{"compound": "BN", "space_group": "P-6m2", "system": "sheet, 3 layers", "method": "DFT (LDA)", "CBM depth below vacuum [eV]": 1.76, "measured": "BN (cubic, F-43m): electron affinity = -0.3 eV"}